Computed values

Ni10HfCa in P6/mmm by PET-OMat-S (machine-learned potential) → lowest q = 0 optical phonon frequency ν_opt (minus sign if imaginary) 56.90 cm⁻¹